Relaxed structures from a DFT study of P on Ge's site next to Sb on Si's site in SiGe (F-43m); an ordered alloy

They can include metastable forms, forms that only their symmetry keeps from distorting, and reference structures, such as a clean host or a free molecule. Many lattices were held, and may come from another functional. Learned potentials proposed many of the starting structures, and made any amorphous part.

A supercell with the defect (31 Ge, 1 P, 1 Sb and 31 Si atoms), relaxed in r2SCAN:
64
Lattice="-0.0001 0 -11.0936 11.0935 0 0.0001 0 -11.0935 0" pbc="T T T"
Ge 5.552 -5.562 -11.086
Ge 2.762 -2.79 -11.077
Ge 8.344 -2.804 -11.064
Ge 5.405 -11.041 -10.948
Si 1.394 -9.697 -9.721
Si 6.916 -9.707 -9.683
Si 4.156 -6.94 -9.706
Si 9.706 -6.945 -9.725
Si 1.368 -4.169 -9.699
Si 6.928 -4.157 -9.711
Si 4.115 -1.413 -9.65
Si 9.707 -1.382 -9.713
Ge 2.776 -11.091 -8.302
Ge 0.012 -8.315 -8.334
Ge 5.551 -8.311 -8.312
Ge 2.776 -5.547 -8.321
Ge 8.333 -5.531 -8.336
Ge 5.553 -2.781 -8.305
Ge 11.091 -2.766 -8.322
Ge 8.328 0.001 -8.321
Si 9.716 -9.692 -6.952
Si 6.935 -6.902 -6.965
Si 1.384 -1.372 -6.965
Si 4.191 -9.71 -6.91
Si 1.396 -6.934 -6.933
Si 4.156 -4.162 -6.928
Si 9.707 -4.142 -6.922
Si 6.947 -1.392 -6.932
Ge 0.037 -11.071 -5.588
Ge 8.334 -8.271 -5.598
Ge 5.551 -5.555 -5.556
Ge 0.012 -5.534 -5.552
Ge 2.76 -2.758 -5.572
Ge 2.791 -8.326 -5.542
Ge 8.313 -2.756 -5.504
Ge 5.591 -0.026 -5.507
Si 1.392 -9.703 -4.164
Si 7.025 -9.681 -4.187
Si 4.191 -6.957 -4.157
Si 9.716 -6.917 -4.176
Si 6.917 -4.184 -4.16
Si 1.394 -4.146 -4.171
Si 4.145 -1.4 -4.173
Si 9.78 -1.324 -4.203
P 8.782 -10.719 -3.149
Ge 2.785 -11.092 -2.776
Ge 0.037 -8.279 -2.796
Ge 2.776 -5.564 -2.776
Ge 8.328 -5.547 -2.775
Ge 5.409 -2.916 -2.825
Ge 0.004 -2.756 -2.766
Ge 5.592 -8.361 -2.747
Sb 6.912 -1.221 -1.548
Si 4.145 -9.695 -1.375
Si 9.78 -9.665 -1.449
Si 1.384 -6.902 -1.402
Si 6.947 -6.935 -1.382
Si 4.116 -4.216 -1.361
Si 9.708 -4.154 -1.392
Si 1.406 -1.388 -1.385
Ge 8.313 -8.364 -0.018
Ge 2.76 -8.296 -0.016
Ge 11.09 -5.545 -0.008
Ge 0.004 -0.008 -0.017

A supercell with the defect (31 Ge, 1 P, 1 Sb and 31 Si atoms), relaxed in HSE06:
64
Lattice="-0.0001 0 -11.0936 11.0935 0 0.0001 0 -11.0935 0" pbc="T T T"
Ge 5.544 -5.565 -11.083
Ge 2.752 -2.791 -11.078
Ge 8.335 -2.816 -11.053
Ge 5.445 -11.07 -10.997
Si 1.383 -9.702 -9.718
Si 6.908 -9.715 -9.684
Si 9.704 -6.95 -9.722
Si 4.15 -6.945 -9.702
Si 1.364 -4.173 -9.696
Si 6.92 -4.166 -9.702
Si 4.125 -1.416 -9.672
Si 9.703 -1.394 -9.705
Ge 2.787 -11.089 -8.317
Ge 0.002 -8.323 -8.324
Ge 5.546 -8.314 -8.307
Ge 2.771 -5.551 -8.317
Ge 8.331 -5.533 -8.335
Ge 0 -2.77 -8.315
Ge 5.544 -2.784 -8.304
Ge 8.325 -0.002 -8.319
Si 6.934 -6.901 -6.967
Si 1.403 -1.378 -6.972
Si 4.184 -9.71 -6.907
Si 9.705 -9.699 -6.938
Si 1.389 -6.938 -6.93
Si 4.15 -4.166 -6.924
Si 9.704 -4.147 -6.918
Si 6.939 -1.393 -6.934
Ge 8.307 -8.274 -5.594
Ge 5.546 -5.56 -5.554
Ge 2.759 -2.766 -5.563
Ge 0.034 0 -5.59
Ge 2.778 -8.332 -5.536
Ge 0.002 -5.544 -5.544
Ge 8.296 -2.77 -5.51
Ge 5.58 -0.033 -5.508
Si 1.374 -9.707 -4.161
Si 6.997 -9.694 -4.175
Si 4.184 -6.961 -4.158
Si 9.705 -6.931 -4.169
Si 1.384 -4.151 -4.166
Si 6.908 -4.184 -4.153
Si 4.142 -1.403 -4.164
Si 9.754 -1.352 -4.202
P 8.964 -10.511 -3.359
Ge 2.775 -11.091 -2.777
Ge 0.034 -8.278 -2.774
Ge 2.788 -5.552 -2.779
Ge 8.325 -5.55 -2.773
Ge 5.447 -2.869 -2.796
Ge 11.086 -2.762 -2.759
Ge 5.581 -8.36 -2.742
Sb 7.019 -1.196 -1.576
Si 4.142 -9.704 -1.373
Si 9.754 -9.667 -1.424
Si 1.403 -6.896 -1.396
Si 6.94 -6.934 -1.381
Si 4.126 -4.195 -1.358
Si 9.703 -4.163 -1.382
Si 1.395 -1.388 -1.386
Ge 8.296 -8.359 -0.005
Ge 2.759 -8.306 -0.008
Ge 0 -5.553 -0.005
Ge 11.085 -0.015 -0.012

A supercell with the defect (31 Ge, 1 P, 1 Sb and 31 Si atoms), relaxed in PBEsol:
64
Lattice="-0.0001 0 -11.0936 11.0935 0 0.0001 0 -11.0935 0" pbc="T T T"
Ge 5.563 -5.564 -11.083
Ge 2.774 -2.791 -11.076
Ge 5.373 -10.999 -10.899
Si 1.404 -9.691 -9.721
Si 6.928 -9.695 -9.674
Si 4.159 -6.936 -9.708
Si 9.712 -6.941 -9.726
Si 1.369 -4.166 -9.701
Si 6.935 -4.136 -9.731
Si 9.704 -1.373 -9.728
Si 4.115 -1.42 -9.632
Ge 2.774 -11.092 -8.293
Ge 8.335 -11.092 -8.321
Ge 0.02 -8.31 -8.336
Ge 5.554 -8.308 -8.312
Ge 2.78 -5.543 -8.324
Ge 8.334 -5.525 -8.342
Ge 5.564 -2.784 -8.302
Ge 11.081 -2.765 -8.334
Si 9.722 -9.685 -6.959
Si 6.936 -6.901 -6.965
Si 1.362 -1.368 -6.967
Si 4.203 -9.714 -6.91
Si 1.405 -6.933 -6.934
Si 4.159 -4.159 -6.932
Si 9.712 -4.141 -6.927
Si 6.956 -1.39 -6.932
Ge 0.034 -11.057 -5.584
Ge 8.346 -8.28 -5.587
Ge 5.554 -5.554 -5.557
Ge 0.019 -5.531 -5.556
Ge 2.758 -2.752 -5.585
Ge 2.804 -8.323 -5.544
Ge 8.329 -2.749 -5.502
Ge 5.605 -0.026 -5.501
Si 1.405 -9.702 -4.165
Si 7.042 -9.701 -4.165
Si 4.203 -6.957 -4.153
Si 9.721 -6.909 -4.182
Si 6.929 -4.191 -4.171
Si 1.405 -4.146 -4.177
Si 4.144 -1.396 -4.184
Si 9.798 -1.32 -4.193
P 8.673 -10.87 -2.999
Ge 5.377 -2.964 -2.867
Ge 0.034 -8.283 -2.81
Ge 2.774 -5.573 -2.776
Ge 8.335 -5.546 -2.776
Ge 0.021 -2.76 -2.767
Ge 2.796 0.001 -2.774
Ge 5.605 -8.365 -2.746
Sb 6.8 -1.194 -1.574
Si 9.798 -9.674 -1.454
Si 4.144 -9.683 -1.377
Si 1.363 -6.899 -1.405
Si 6.956 -6.935 -1.382
Si 4.116 -4.234 -1.355
Si 9.705 -4.139 -1.402
Si 1.417 -1.389 -1.384
Ge 8.329 -8.366 -0.024
Ge 2.757 -8.283 -0.021
Ge 11.08 -5.532 -0.009
Ge 8.326 -2.758 -0.016
Ge 0.02 -0.007 -0.012

A supercell with the defect (31 Ge, 1 P, 1 Sb and 31 Si atoms), relaxed in RPBE:
64
Lattice="-0.0001 0 -11.0936 11.0935 0 0.0001 0 -11.0935 0" pbc="T T T"
Ge 5.556 -5.565 -11.083
Ge 2.76 -2.794 -11.074
Ge 5.405 -11.042 -10.941
Si 1.397 -9.694 -9.72
Si 6.914 -9.71 -9.675
Si 4.155 -6.941 -9.705
Si 9.706 -6.947 -9.723
Si 1.364 -4.172 -9.696
Si 6.929 -4.141 -9.727
Si 9.702 -1.384 -9.718
Si 4.115 -1.422 -9.646
Ge 2.78 -11.087 -8.302
Ge 0.012 -8.316 -8.33
Ge 5.549 -8.311 -8.308
Ge 2.776 -5.547 -8.32
Ge 8.334 -5.521 -8.346
Ge 5.556 -2.784 -8.302
Ge 11.085 -2.767 -8.324
Ge 8.331 0 -8.319
Si 6.935 -6.895 -6.972
Si 1.38 -1.371 -6.972
Si 4.196 -9.713 -6.903
Si 9.715 -9.692 -6.949
Si 1.399 -6.937 -6.93
Si 4.156 -4.163 -6.928
Si 9.707 -4.144 -6.921
Si 6.952 -1.394 -6.931
Ge 0.033 -11.074 -5.586
Ge 8.331 -8.269 -5.6
Ge 5.549 -5.558 -5.555
Ge 0.012 -5.537 -5.551
Ge 2.757 -2.756 -5.578
Ge 2.789 -8.33 -5.537
Ge 8.311 -2.765 -5.5
Ge 5.595 -0.033 -5.501
Si 1.388 -9.708 -4.159
Si 7.024 -9.687 -4.18
Si 4.196 -6.965 -4.154
Si 9.714 -6.92 -4.176
Si 6.914 -4.192 -4.157
Si 1.397 -4.148 -4.174
Si 4.144 -1.404 -4.173
Si 9.783 -1.342 -4.201
P 8.801 -10.712 -3.156
Ge 0.034 -8.281 -2.794
Ge 2.781 -5.564 -2.78
Ge 8.331 -5.549 -2.773
Ge 5.409 -2.921 -2.824
Ge 0.011 -2.764 -2.762
Ge 2.788 0.001 -2.775
Ge 5.595 -8.366 -2.74
Sb 6.913 -1.157 -1.611
Si 4.144 -9.695 -1.37
Si 9.783 -9.667 -1.433
Si 1.381 -6.895 -1.403
Si 6.952 -6.937 -1.379
Si 4.117 -4.22 -1.353
Si 9.702 -4.149 -1.391
Si 1.41 -1.389 -1.384
Ge 8.311 -8.368 -0.008
Ge 2.757 -8.291 -0.019
Ge 11.084 -5.543 -0.006
Ge 8.324 -2.769 -0.005
Ge 0.01 -0.012 -0.009
